First-principles data

## an N vacancy near the interface of Si3N4 on the polar faces of GaN, 3.4 Å into the amorphous Si3N4 from interface 1, the Ga face, (0001), of GaN against Si3N4, at a site bonded to 3 Si
HSE06 results
remark: one site in one model
net magnetic moment (spin only) in charge state 0: 1 μB
shortest Si-Si distance across the vacancy in charge state 0: 2.71 Å
largest Hirshfeld-projected spin on any one atom, an Si atom, charge state 0: 0.27 μB

## substitutional V on the W site in freestanding monolayer 2H-WSe2
HSE06 results
remark: such sites, shapes and spins missed their lab check
μ_spin, net, at charge -1: 0.0 μB
d_min(V–Se) in charge state -1: 2.47 Å
Bader charge of V for the defect in charge state -1: 1.30 e

## Ga dangling bond (backed by three N) with added H near the interface of SiO2 on the polar faces of GaN, in the GaN, 0.7 Å away from interface 1 with SiO2, gallium face (0001)
HSE06 results
remark: one site in one model; the passivant doesn't stay bonded at the defect; the defect moves or rebonds away from this site; its depth differs with its charge
net magnetic moment (spin only) in charge state +2: 0.00 μB

## Si_C defect near the polar-face SiO2/4H-SiC interface, depth 5.8 Å in 4H-SiC from interface 2, C-face (000-1) 4H-SiC/SiO2, 4-fold Si-coordinated site
HSE06 results
remark: one site in one model
net magnetic moment (spin only) in charge state +2: 0.00 μB
minimum bond length at the Si atom (Si–Si bond), charge state +2: 2.177 Å
net atomic charge on the Si atom from IAO population analysis, charge state +2: -0.01 e

## an extra Ru atom in hydrogenated amorphous silicon, with 10% H, charge 0, mean over cells' lowest sites
r2SCAN results
remark: a learned potential made the glass
net magnetic moment (spin): 0 μB

## Cs_ad on free-standing ML 2H-WS2
HSE06 results
remark: such sites, shapes and spins missed their lab check
μ_spin, net, at charge +1: 0.0 μB
d_min(Cs–S) in charge state +1: 3.61 Å
Cs atom height h relative to the outer atomic plane of the sheet at charge +1: 3.10 Å
Bader charge of Cs for the defect in charge state +1: 0.94 e

## O vacancy near the interface between monoclinic HfO2(001) and amorphous SiO2, HfO2 on top, 0.5 Å into the monoclinic HfO2 from interface 2, at a site bonded to 2 Hf + 1 Si
HSE06 results
remark: one site in one model
net magnetic moment (spin only) in charge state -2: 0.00 μB
closest Si···Hf approach across the vacancy at charge state -2: 2.71 Å

## an O vacancy near the interface of amorphous HfO2 on amorphous In3GaZn2O8, 6.6 Å into the amorphous In3GaZn2O8 from interface 2, at a site bonded to 1 Ga + 1 In + 1 Zn
HSE06 results
remark: one site in one model
net magnetic moment (spin only) in charge state 0: 0.00 μB
closest Ga···In approach across the vacancy at charge state 0: 2.62 Å

## V_O near the a-Al2O3/a-SiO2 interface, 0.5 Å from interface 2 in a-Al2O3, coordinated by 3 Al
HSE06 results
remark: one site in one model
net magnetic moment (spin only) in charge state 0: 0.00 μB
shortest Al-Al distance across the vacancy in charge state 0: 2.67 Å

## V_O near the a-ZrO2/a-Al2O3 interface, interface 2, depth 1.7 Å into a-ZrO2, CN(Al) = 1, CN(Zr) = 2
HSE06 results
remark: one site in one model
net magnetic moment (spin only) in charge state 0: 0.00 μB
closest Al···Zr approach across the vacancy at charge state 0: 3.03 Å

## Al on In's site in free-standing monolayer InSe
HSE06 results
remark: such sites, shapes and spins missed their lab check
μ_spin, net, at charge +2: 0.0 μB
d_min(Al–Se) in charge state +2: 2.32 Å
Bader charge of Al for the defect in charge state +2: 2.14 e
μ_spin, net, at charge +1: 1 μB
d_min(Al–Se) in charge state +1: 2.39 Å
Bader charge of Al for the defect in charge state +1: 1.88 e

## one B atom on free-standing pristine monolayer h-BN, where it lands
HSE06-D3(BJ) on r²SCAN+rVV10 geometries results
net spin moment: 1 μB
calculated Γ-point band gap (72-atom sheet supercell): 2.51 eV

## an O vacancy with added F near the interface of amorphous HfO2 on amorphous InGaZnO4, 1.1 Å into the amorphous HfO2 from interface 1
HSE06 results
remark: one site in one model
net magnetic moment (spin only) in charge state +1: 0.00 μB
nearest-neighbor distance of the F atom, to Hf, charge state +1: 2.071 Å
net atomic charge on the F atom from IAO population analysis, charge state +1: -0.48 e

## Si_In + H near the interface of amorphous HfO2 on amorphous In2O3, 3.1 Å deep in a-In2O3, measured from interface 1
HSE06 results
remark: one site in one model
net magnetic moment (spin only) in charge state +4: 0.00 μB

## an As dangling bond (backed by one As, one Ga and one In) with added Cl near the interface of Al2O3 on As-terminated In0.5Ga0.5As(001), 0.9 Å into the In0.5Ga0.5As from interface 1, the upper As-terminated (001) face of In0.5Ga0.5As against Al2O3
HSE06 results
remark: one site in one model; the passivant doesn't stay bonded at the defect; the defect moves or rebonds away from this site
net magnetic moment (spin only) in charge state -2: 0.00 μB
nearest-neighbor distance of the Cl atom, to Al, charge state -2: 2.298 Å
net atomic charge on the Cl atom from IAO population analysis, charge state -2: -0.21 e

## Se vacancy with added O near the interface of amorphous HfO2 on monolayer WSe2, 1.6 Å from interface 1 in monolayer WSe2
HSE06+D3(BJ) results
remark: one site in one model
net magnetic moment (spin only) in charge state -2: 0.00 μB
nearest-neighbor distance of the O atom, to W, charge state -2: 2.1 Å
net atomic charge on the O atom from IAO population analysis, charge state -2: -0.76 e